Computed values

Calculations on rock-salt NTi(110) surface (10.4 Å thick) with PBEsol yield a work function of 3.21 eV. Measurements on NTi (Fm-3m) find a work function of 3.74 eV (approximate value).